We ran rev-vdW-DF2 on an ordered monolayer of the phosphonic acid C10H6F17O3P (R-PO(OH)2 → RPO3* + H2, R = 1H,1H,2H,2H-perfluorodecyl) on clean aluminum (111) surface (molecular coverage 2.9 nm⁻², 1 per periodic cell) (remark: not checked against measurements) and found that its surface work function prior to functionalisation is 4.24 eV.